Calculated properties

Q: What does HISS give for Cd6S2Te3Se (space group P1)?
A: The computed band gap is 1.8 eV.